DFT results

VCrIrPt (Pmmm), 193Ir Mössbauer spectrum
functional: DFT (r2SCAN)
Ir Mössbauer isomer shift with respect to iridium metal: 0.97 mm/s

TiNi<sub>2</sub>Ir (P4/mmm, tetragonal), 193Ir Mössbauer spectrum
functional: DFT (r2SCAN)
Ir Mössbauer isomer shift with respect to iridium metal: 1.34 mm/s

CuZn<sub>2</sub>IrO<sub>6</sub> (P2<sub>1</sub>/c, monoclinic), 193Ir Mössbauer spectrum
functional: DFT (r2SCAN)
Ir Mössbauer isomer shift with respect to iridium metal: 0.54 mm/s

Ba<sub>2</sub>Ir (C2/m, monoclinic), 193Ir Mössbauer spectrum
functional: r²SCAN+rVV10
Ir Mössbauer isomer shift with respect to iridium metal: 2.46 mm/s